compound, symmetry, system, functional, remark, result
the gas-phase reaction AlF3(NHMe2) → AlF3 + HNMe2, -, -, a collision-limit estimate on PBE0-D3(BJ), not checked against measurements, upper-limit estimate of log10(k∞ / s⁻¹) at T = 200 °C -2.4; upper-limit estimate of log10(k∞ / s⁻¹) at T = 300 °C 1.2; upper-limit estimate of log10(k∞ / s⁻¹) at T = 400 °C 3.7
a-In–Ga–Zn–O with cation ratio In:Ga:Zn = 2:1:2, -, "11 O atoms (those within 4 Å of the defect) at an O vacancy (charge +2; the missing O was bonded to 2 In and 1 Zn; nearest metals In at 2.3 Å, In at 2.4 Å, Zn at 2.8 Å, In at 2.8 Å and In at 3.1 Å)", DFT (r2SCAN), "not checked against measurements; a learned potential made the glass; without the cell's charged background, about 0.2 eV higher per unit of positive charge", average initial-state O 1s core-level binding energy shift relative to the same atoms in the defect-free structure 0.23 eV
"amorphous SiO2 with a methylated surface, used as a model of SiOCH, having 2.8 Si-CH3 and 1.4 OH per square nanometer", -, "reaction toluidine → C7H8N* + H* (by N-H scission, opening one of the surface's Si-O bonds; toluidine = p-toluidine), 1.45 nm² slab cell, gas phase at 10 Pa", transition-state theory on ωB97M-V//r²SCAN+rVV10, r2SCAN+rVV10 missed its lab check on sticking probabilities; one patch of a glass that a learned potential made; the slab may have a lower form; with estimated vibrations, log10(k/s⁻¹) from the adsorbed state at 250 °C -5.5
amorphous In-Zn-O with In:Zn = 1:5, -, "O atom (bonded to 1 In and 3 Zn; to 2 In and 2 Zn without the defect; 1.81 Å from the defect) at an O vacancy (charge +2; the missing O was bonded to 4 Zn; nearest metals Zn at 1.7 Å, Zn at 2.1 Å, Zn at 2.9 Å, Zn at 2.9 Å and Zn at 3.0 Å)", DFT (r2SCAN), "not checked against measurements; a learned potential made the glass; without the cell's charged background, about 0.2 eV higher per unit of positive charge; with the core hole its sign may differ", "O 1s XPS binding energy shift (initial-state approximation) referenced to the mean of all O sites in the defect-free film 0.13 eV; initial-state contribution to the O 1s binding energy shift, referenced to the same atom with no defect present 0.33 eV"
gaseous WF5(NHMe), -, name: pentafluoro(methylamido)tungsten, PBE0-D3(BJ)//ωB97X-D3(BJ), not checked against measurements, vertical IP 10.62 eV; vertical EA 2.02 eV; adiabatic electron affinity (AEA) 2.46 eV; anion VDE 2.99 eV
"(2×1)-reconstructed Si(100) surface with one Si–NH2 and one Si–H per dimer, all Si–NH2 on the same side of the row", -, "C atom (in CO; bonded to O, and to N and Si of the surface) of reacted CO (turned into CH2NO (with NH2 from the slab, on Si)), adsorbed at an areal density of 0.85/nm²", r²SCAN on r²SCAN+rVV10 geometries, other products may be lower, C Bader charge (ground state) 0.91 e
interstitial H in amorphous Ga2O3, -, "180-atom sample no. 3, Fermi level at the conduction band minimum, against ½H2", DD-PBE0, a learned potential made the glass; not checked against measurements; includes a lasting rearrangement of the glass, ΔEf of OH adjacent to two trapped electrons at its lowest-energy site (q = -1) -0.45 eV
"cubic rocksalt (B1) ZnO with lithium and gallium substituting 8.33% and 8.33% of the cations, respectively", -, "zero stress, one Zn40Li4Ga4O48 special quasirandom structure (SQS)", HSE06 on r²SCAN+rVV10 geometries, this method missed its lab check, theoretical band-gap energy (counting any defect levels) 2.94 eV
InGaZnO4, P2/m, "Al on Zn's site next to N on O's site, Ga and Zn ordered in rows, charge +1, spin 1/2, on the O site with 2 Ga and 2 Zn at a mean 2.03 Å, about Cs symmetry", hybrid DFT (HSE06), -, spin population summed over all Al atoms -0.01 electrons; spin population summed over all Ga atoms -0.01 electrons; spin population summed over all In atoms 0.00 electrons; spin population summed over all N atoms 0.84 electrons; spin population summed over all O atoms 0.16 electrons; spin population summed over all Zn atoms 0.02 electrons
dissociative electron attachment to gas-phase NiHI yielding I⁻ and NiH, -, -, B2GP-PLYP-D3(BJ)//ωB97X-D3(BJ), not checked against measurements; spin-contaminated, thermochemical reaction threshold ΔE(0 K) -0.33 eV
"free-standing ZrO2 slab (parent phase: polar orthorhombic Pca21, orientation: (101), cation layers: 8)", -, "polar axis c, with 1 × (O²⁻ added on the positive face and O²⁻ taken off on the negative face) per 37 Å² cell", LDA on r²SCAN+rVV10 geometries, not checked against measurements, bulk energy of the parent phase with respect to monoclinic P21/c bulk 40.1 meV per cation; electron potential energy in vacuum outside the positive polar surface minus that outside the negative one 1.12 eV
the gas-phase ion-pair formation e⁻ + MoCpF → MoF⁺ + Cp⁻ + e⁻, -, -, B2GP-PLYP-D3(BJ)//ωB97X-D3(BJ), not checked against measurements, thermochemical reaction threshold ΔE(0 K) 10.34 eV
bare (0001) face of beta-Si3N4, -, "Hf atom (bonded to 4 Cl, and to 3 N of the surface) of intact adsorbed HfCl4, adsorbed at an areal density of 0.67/nm²", HSE06 ΔSCF on r²SCAN+rVV10 geometries, "not checked against measurements; the surface is metastable, as it has a lower form; partly dissociated, with a bond stretched by over 18%; less sure, as electrons probably drifted into a level that the hole pulls down; less sure for a transition metal in a compound", Hf 4f7/2 BE shift from Hf with 4 bonded Cl neighbors in HfCl4 vapor -1.72 eV
amorphous In-Zn-O with In:Zn = 1:3, -, "Zn atom (bonded to 4 O; 3.34 Å from the defect) at an O vacancy (charge 0; the missing O was bonded to 2 In and 2 Zn; nearest metals Zn at 1.5 Å, In at 1.9 Å, In at 2.4 Å, Zn at 2.6 Å and Zn at 3.0 Å)", HSE06 on r²SCAN geometries, such values missed their lab check; a learned potential made the glass; it may ionize in a larger cell; includes a lasting rearrangement of the glass, ⁶⁷Zn quadrupole coupling C_Q (eQV_zz/h) 22.0 MHz
reaction Zn(Me-amd)* → Zn* + Me-amd* on Ir(111), -, "Me-amd: N,N'-dimethylacetamidinate", optB88-vdW//rev-vdW-DF2, the same calculation in rev-vdW-DF2 missed its lab check; no saddle was found on the path, E_max(proposed path) − E(adsorbed reactant) 0.00 eV
LuCoGe2, #63, "r2SCAN-relaxed structure, a < c < b", DFT (r2SCAN), -, "ballistic-limit conductance per cross-sectional area, current crossing the (001) plane 0.728 ×10¹⁵ S/m²; ballistic-limit conductance per cross-sectional area, current crossing the (100) plane 0.611 ×10¹⁵ S/m²; ballistic-limit conductance per cross-sectional area, current crossing the (010) plane 0.302 ×10¹⁵ S/m²; ballistic-limit conductance per cross-sectional area, current crossing the (110) plane 0.600 ×10¹⁵ S/m²; ballistic-limit conductance per cross-sectional area, current crossing the (101) plane 0.685 ×10¹⁵ S/m²; ballistic-limit conductance per cross-sectional area, current crossing the (011) plane 0.713 ×10¹⁵ S/m²"
bare Mo(110), -, "reaction Mo(NMe2)4 → Mo(NMe2)3* + NMe2* (Mo(NMe2)4 = tetrakis(dimethylamido)molybdenum), 1.12 nm² cell", RPBE//r²SCAN+rVV10, r2SCAN+rVV10 missed its lab check on barriers; a higher saddle may lie on the way; other bonds change too; the adsorbed molecule has a nearly broken bond, activation barrier relative to the adsorbed state -0.05 eV
bare Ru(0001), -, "band of the antisymmetric Ru-N stretch of NH2 bonded to two Ru (one mode per cell) at the reacting site after the step NH3 → NH2* + H* (NH3 dissociates at a bond to H), 1.0 nm² cell", r²SCAN+rVV10, such values missed their lab check in r2SCAN+rVV10; the product may have lower forms, vibrational frequency in the harmonic approximation 351 cm-1; ν̃_harm with H replaced by ²H 325 cm-1
Al on Ga's site with added F near the interface of amorphous SiO2 on amorphous InGaZnO4 (model 2), -, 4.1 Å into the a-InGaZnO4 from interface 1, TASK, one site in one model; shallow levels aren't counted; includes a wider rearrangement of the stack, stable charge state across the a-InGaZnO4 band gap -1 e
diamond-cubic Ge, #227, point defect Cd_Ge, DD-RSH-CAM, a further charge may be stable; a charge may not be stable; this method missed its lab check, lowest charge state that is stable -2 e
interstitial O at the (101)[010] symmetric tilt grain boundary in θ-CuAl2, -, 4.34 solute atoms per nm², PBEsol + Landauer transport, the same calculation in r2SCAN missed its lab check on pure metals' clean boundaries; a lower structure of the clean boundary exists, excess specific resistance relative to the clean boundary 0.271 fΩ m²; RA product 0.910 fΩ m²; R̄ 47.9 %; Landauer conductance per unit area 0.5264 ×10¹⁵ S/m²
a-In–Ga–Zn–O with cation ratio In:Ga:Zn = 2:1:1, -, "O atom (neighbours Zn at 1.93 Å (which has 4 O), Zn at 1.95 Å (4 O), In at 2.14 Å (6 O), Ga at 2.16 Å (5 O); 3.12 Å from the defect) at an O vacancy (charge 0; the missing O was bonded to 1 Ga and 2 Zn; nearest metals Ga at 1.6 Å, Zn at 1.6 Å, Zn at 2.8 Å, Zn at 3.0 Å and Zn at 3.3 Å)", DFT (r2SCAN), such values missed their lab check; a learned potential made the glass, ¹⁷O QCC (C_Q) 1.81 MHz; asymmetry parameter η of the electric field gradient tensor 0.84
cubic InP, #216, "point defect Au_In, charge state -2, free-carrier scattering neglected, defect concentration 1 × 10²⁰ cm⁻³", r²SCAN + T-matrix and Boltzmann transport, this method missed its lab check on dopants that give free carriers, average inverse relaxation time for phonon-defect scattering at 0.5 THz (mass term only) 0.029 ns⁻¹; average inverse relaxation time for phonon-defect scattering at 1 THz (mass term only) 0.91 ns⁻¹; average inverse relaxation time for phonon-defect scattering at 1.5 THz (mass term only) 24 ns⁻¹; average inverse relaxation time for phonon-defect scattering at 2 THz (mass term only) 23 ns⁻¹; average inverse relaxation time for phonon-defect scattering at 3 THz (mass term only) 13 ns⁻¹
gaseous SiOFBr, -, name: bromofluorooxosilicon, B2GP-PLYP-D3(BJ)//ωB97X-D3(BJ), -, vertical IP 11.52 eV; IE_ad 10.94 eV